According to PBEsol, a neutral Tl vacancy defect (VTl) (site 2 of 2) in AuSbTl (space group #33) (24-site supercell, all Δμ = 0 relative to the elemental phases) has a formation energy E_f of 0.77 eV.